Calculated properties

When B<sub>i</sub> in wurtzite cadmium sulfide (P6<sub>3</sub>mc) is calculated with DD-RSH-CAM (remark: a lower state may be missing; this method missed its lab check), the maximum stable charge state is 3 e and the lowest stable charge state is 0.00 e.